We ran r²SCAN on polar orthorhombic ZrO₂ (space group 29) with a cation-site Ti fraction of 12.5% (zero stress, one Zr₂₈Ti₄O₆₄ SQS supercell, coherent switching path through the t-phase) (remark: the same calculation in r2SCAN+rVV10 missed its lab check; real films switch at far lower fields) and found that its intrinsic coercive field from the maximum slope of the switching path, forward is 9.7 MV/cm and its intrinsic coercive field from the maximum slope of the switching path, backward is 9.0 MV/cm.
When Hf₀.₅Zr₀.₅O₂ (polar orthorhombic, No. 29) doped with Ta on 6.25% of cation sites and N on 3.12% of anion sites (zero stress, one Hf₁₅Zr₁₅Ta₂O₆₂N₂ SQS supercell, coherent switching, oxygen moving across the cation planes, Pbcm pathway) is calculated with GGA-PBEsol (remark: the same calculation in r2SCAN+rVV10 missed its lab check; real films switch at far lower fields), the intrinsic coercive field from the maximum slope of the switching path, forward is 16.7 MV/cm and the intrinsic coercive field from the maximum slope of the switching path, backward is 16.8 MV/cm.